DFT results

With GW (G₀W₀@r²SCAN), we obtain for In2Al2P3Sb in R3m (+2% biaxial strain in the (11-20) plane, other dimensions held) a calculated band gap of 1.00 eV.
With HSE06, we obtain for LaCu4In in F-43m a conduction-band effective mass of 1.36 m_e.
With PBEsol, we obtain for tetragonal ordered Mg1.5Zn0.5ScAu in P-4m2, No. 115 a mean density of states in a window of roughly ±0.2 eV centred on EF of 0.500 states/eV per atom, a Hill-averaged shear modulus GH of 37.97 GPa, a modulus of elasticity (Hill average) of 98.56 GPa, an elastic constant C11 of 151.6 GPa, an elastic constant C12 of 23.53 GPa and an elastic constant C13 of 70.13 GPa.
Calculations on Ti6In2N in Fm-3m with HSE06 yield a mean atomic volume of 15.9 Å3/atom.
With r²SCAN, we obtain for tetragonal LiAgIn2Se4 in I-4, No. 82 a harmonic average of the effective mass of holes over crystal directions of 0.452 m_e and a highest Gamma-point phonon wavenumber of the calculated cell of 322.2 cm⁻¹.
With PBEsol, we obtain for rhombohedral Na2LiWO3F3 in R3, No. 146 (remark: doubtful: the cell and its end members may not have kept one structure) a ΔH_mix relative to Na3WO3F3 (R3) and Li3WO3F3 (R3) of 7.885 meV/atom.
Calculations on trigonal Hf2CN4 in P-3m1, No. 164 (-1% uniaxial strain along [0001]) with PET-OMat-S (machine-learned potential) yield an energy relative to the unstrained structure of 1.068 meV/atom and a tension-positive uniaxial stress of -2.733 GPa.
Calculations on rhombohedral LuCuSe2 in R-3m, No. 166 with PBEsol yield a mean atomic volume of 26.8 Å3/atom.
With LDA, we obtain for orthorhombic HfO2 in Pca2_1, No. 29 a calculated Eg^dir of 4.524 eV. As measured, HfO2 (phase not stated) has a smallest direct gap of 5.9 eV.
Calculations on orthorhombic RuPt in Pmma, No. 51 with HSE06 yield a mean atomic volume of 14.2 Å3/atom.
With DD-r²SCANH, we obtain for white P in P-1, No. 2 (at 0.5 GPa) a calculated Eg^dir of 4.141 eV. Measurements on P (fibrous red phosphorus, P-1) at ambient pressure find a band gap of 1.9 eV.
Calculations on rhombohedral ordered Hf0.25Zr0.75Br2 in R3m, No. 160 (on the lattice of HfZr3Cl8) with SevenNet-0+D3(BJ) (machine-learned potential) (remark: without LO-TO splitting) yield an ω_max(Γ) of 247 cm⁻¹.
With BEEF-vdW, we obtain for orthorhombic ordered In0.75Al0.25As0.75Sb0.25 in Pmm2, No. 25 a lowest zone-center optical phonon frequency (negative if imaginary) of 35.45 cm⁻¹.
With PBEsol, we obtain for trigonal Zr2C in P-3m1, No. 164 a mean atomic volume of 16.9 Å3/atom.
With vdW-DF-cx, we obtain for cubic LiZrRuAs in F-43m, No. 216 a formation energy per atom of -0.60 eV per atom.
Calculations on tetragonal TaMnRh2 in P4/mmm, No. 123 with PBEsol yield a mean density of states in a window of roughly ±0.4 eV centred on EF of 0.828 states/eV per atom, a spin polarisation near the Fermi level of -21.30 %, a highest Gamma-point phonon wavenumber of the calculated cell of 255.0 cm⁻¹ and a maximum local spin moment of 2.355 μB.
Calculations on tetragonal Mg2YSi2 in P4/mmm, No. 123 (+1.6% biaxial strain in the (001) plane, other dimensions held) with PET-OMAD-S (machine-learned potential) yield a lowest zone-center optical phonon frequency (negative if imaginary) of 132.2 cm⁻¹.
With PBEsol, we obtain for monoclinic Cu2MnSnTeSe3 in Cm, No. 8 (remark: without LO-TO splitting) an ω_max(Γ) of 236 cm⁻¹.
With HISS, we obtain for triclinic TiAgF6 in P-1, No. 2 (+0.5% biaxial strain in the (001) plane) a net magnetization of 0.12 μB/atom.
Calculations on hexagonal Ba2Ga3Si in P-6m2, No. 187 with PET-OMAD-S (machine-learned potential) yield a formation energy per atom of -0.47 eV per atom.
Calculations on orthorhombic LaZnAl in Imma, No. 74 with PET-OMAD-S (machine-learned potential) yield a formation energy per atom of -0.43 eV per atom.
Calculations on CaZn2AlSi in I-4m2 with SevenNet-0 (machine-learned potential) yield a lowest zone-center optical phonon frequency (negative if imaginary) of 79.22 cm⁻¹.
With PBEsol, we obtain for monoclinic MoNbRuCu in P2/m, No. 10 a mean density of states in a window of roughly ±0.2 eV centred on EF of 0.711 states/eV per atom, a mean carrier speed at the Fermi energy of 4.545 10⁵ m/s, a Hill-averaged shear modulus GH of 84.93 GPa, a modulus of elasticity (Hill average) of 228.1 GPa, a ħω_p (directional average) of 6.072 eV and a ρ × λ (directional average) of 7.745 10⁻¹⁶ Ω m².
Calculations on orthorhombic ordered YNaSTe0.5Se0.5 in Amm2, No. 38 with r²SCAN-L yield a formation energy per atom of -1.80 eV per atom.